Simulation summary

[PBEsol + Boltzmann transport with a constant mean free path] hexagonal ScBe5 (P6/mmm), r2SCAN-relaxed structure (remark: not checked against measurements): orbital magnetoresistance with the field perpendicular to the current (three-axis average, field × mean free path = 100 T nm) = 1.6 %, orbital magnetoresistance with the field perpendicular to the current (three-axis average, field × mean free path = 1000 T nm) = 34 %, orbital magnetoresistance with field parallel to current (average of three axes, B times mean free path = 100 T nm) = 0.63 %, orbital magnetoresistance with field parallel to current (average of three axes, B times mean free path = 1000 T nm) = 15 %